crystal; symmetry; method; remark; result
R-3m Bi2GeTe4(0001) on F-43m GaP(110); -; r2SCAN+rVV10 with HSE06 band edges; this method missed its lab check; "valence band offset ΔE_v (positive if lower in GaP) 0.26 eV; conduction band offset ΔE_c (positive if lower in GaP) -1.84 eV"
orthorhombic Ba2CdUS5; Cmc2_1; r2SCAN+rVV10 shifted to the HSE06 gap; -; Δn at 589 nm 0.272